DFT results

OOH adsorbed on Ru(0001) precovered with 5.9 CH3 per nm², 1.02 nm² cell / RPBE//rev-vdW-DF2 (remark: the same calculation in rev-vdW-DF2 missed its lab check on clean surfaces; an adsorbed state may be short-lived) / formation energy (against H2O(g) and H2(g)) 3.71 eV
oxygen interstitial close to the amorphous HfO₂/amorphous InGaZn₄O₇ interface, 0.5 Å into the amorphous InGaZn4O7 from interface 1, bonded to 2 O at charge +2, bonded to 2 Hf + 1 Zn at charge -2, Fermi level at the VBM of amorphous InGaZn4O7, against O2 molecules / HISS (remark: one site in one model; the defect moves or rebonds away from this site; not checked against measurements) / formation energy (charge 0) 0.36 eV / formation energy (charge -1) 3.24 eV
interstitial In near the interface of amorphous SiO2 on amorphous InGaZnO4 (model 2), 3.7 Å into the amorphous SiO2 from interface 2, bonded to 4 O at charge +3, bonded to 1 O at charge +1, Fermi level at the VBM of amorphous InGaZnO4, against tetragonal In / HSE06 (remark: one site in one model; includes a wider rearrangement of the stack; not converged with the cell's size; an unsure charge correction; a hybrid's energy for a metal is a doubtful reference; not checked against measurements) / formation energy (charge +3) -8.27 eV
SiHI2 adsorbed on Ni-terminated δ-Ni2Si(100) (axes b < a < c) precovered with 22.9 Ni per nm², 1.05 nm² cell / RPBE//rev-vdW-DF2 (remark: the same calculation in rev-vdW-DF2 missed its lab check on clean surfaces; an adsorbed state may be short-lived) / formation energy (against HI(g), SiH4(g) and H2(g)) -3.00 eV